DFT results

According to DFT (r2SCAN), an O atom (bonded to 1 In, 1 Ga and 1 Zn; to 2 Ga and 1 Zn without the defect; 3.78 Å from the defect) at an O vacancy (charge +2; the missing O was bonded to 3 In and 1 Zn; nearest metals In at 2.2 Å, In at 2.4 Å, In at 2.8 Å, In at 3.3 Å and Zn at 3.5 Å) in a-InGaZnO4 (low density, 5.53 g/cc) (remark: such values missed their lab check; a learned potential made the glass; includes a lasting rearrangement of the glass) has a quadrupole coupling C_Q of ¹⁷O of 5.88 MHz and a field-gradient asymmetry η of 0.06.